With r2SCAN+rVV10, we obtain for TaV5Se4 [Cmmm, #65] a density of states N(E) averaged over approximately E_F ± 0.4 eV of 0.804 states/eV per atom, a highest Γ-point phonon frequency of the simulation cell of 328.4 cm^-1 and a formation energy referenced to the I4/mmm phases of Ta3Se2 and V3Se2 of 14.30 meV/atom.
With HSE, we obtain for KNa3N4Cl2 [Cm, #8] a density of states N(E) averaged over approximately E_F ± 0.4 eV of 0.299 states/eV per atom and a formation energy referenced to the C2/m phases of K2N2Cl and Na2N2Cl of 14.09 meV/atom.
With r²SCAN, we obtain for SnGe5SiC [Pm, #6] a density of states N(E) averaged over approximately E_F ± 0.4 eV of 0.074 states/eV per atom.
Calculations on Sn2SiC [P3m1, #156] with GGA-PBEsol yield a density of states N(E) averaged over approximately E_F ± 0.4 eV of 0.220 states/eV per atom and a highest Γ-point phonon frequency of the simulation cell of 534.1 cm^-1.
With MS0, we obtain for Sc3ZnO [Pm-3m, #221] a density of states N(E) averaged over approximately E_F ± 0.4 eV of 0.449 states/eV per atom.
With GGA-PBEsol, we obtain for LaYSc2Au4Al4 [C2/m] a density of states N(E) averaged over approximately E_F ± 0.4 eV of 0.593 states/eV per atom, a polycrystalline shear modulus in the Voigt-Reuss-Hill approximation of 52.07 GPa, a VRH Young's modulus of 132.6 GPa, a ν (Hill average) of 0.274, a polycrystalline P-wave velocity of 4.475 km s⁻¹ and an isotropic aggregate V_S of 2.498 km s⁻¹.
Calculations on ZrScSb [P4/nmm] with r2SCAN+D3(BJ)+SOC yield a density of states N(E) averaged over approximately E_F ± 0.4 eV of 0.828 states/eV per atom and a formation energy referenced to the P4/nmm phases of Sc2Sb and Zr2Sb of 60.44 meV/atom.
Calculations on Sc3CoNiZn [I4/mmm] with HSE (remark: doubtful: the cells may be in different spin or electronic states, so their differences needn't come from the stated change) yield a density of states N(E) averaged over approximately E_F ± 0.4 eV of 0.486 states/eV per atom, a highest Γ-point phonon frequency of the simulation cell of 273.6 cm^-1 and a formation energy referenced to the P4/mmm phases of Sc3Co2Zn and Sc3Ni2Zn of 142.2 meV/atom.
With SG4, we obtain for Zr3NbPd4Ga4 [Cm, #8] a density of states N(E) averaged over approximately E_F ± 0.4 eV of 0.691 states/eV per atom.
Calculations on Y6NbO12 [R-3, #148] with GGA-PBEsol yield a density of states N(E) averaged over approximately E_F ± 0.4 eV of 0.554 states/eV per atom, a polycrystalline shear modulus in the Voigt-Reuss-Hill approximation of 64.45 GPa, a VRH Young's modulus of 170.5 GPa, an elastic stiffness c11 of 254.3 GPa, an elastic stiffness c12 of 131.9 GPa and an elastic stiffness c13 of 99.13 GPa.
Calculations on ReMo3Se8 [P-6m2, #187] with r2SCAN+D3(BJ) yield a density of states N(E) averaged over approximately E_F ± 0.4 eV of 0.304 states/eV per atom.
With HSE06+D3(BJ), we obtain for TaNb3S8 [C2/m] a density of states N(E) averaged over approximately E_F ± 0.4 eV of 0.388 states/eV per atom, a polycrystalline shear modulus in the Voigt-Reuss-Hill approximation of 49.56 GPa, a VRH Young's modulus of 116.7 GPa and a ν (Hill average) of 0.177.
With AM05, we obtain for Sc3HfAl8 [P3m1, #156] a density of states N(E) averaged over approximately E_F ± 0.4 eV of 0.542 states/eV per atom.
Calculations on Ni2PtAg3Bi6 [R-3] with optB88-vdW yield a density of states N(E) averaged over approximately E_F ± 0.4 eV of 0.404 states/eV per atom.
With HSE, we obtain for SrYAl2Ga2 [Imm2, #44] a density of states N(E) averaged over approximately E_F ± 0.4 eV of 0.415 states/eV per atom, a highest Γ-point phonon frequency of the simulation cell of 318.7 cm^-1 and a formation energy referenced to the F-43m phases of SrYAl4 and SrYGa4 of -9.932 meV/atom.
With WC, we obtain for CrNi4 [I4/m, #87] a density of states N(E) averaged over approximately E_F ± 0.4 eV of 1.350 states/eV per atom.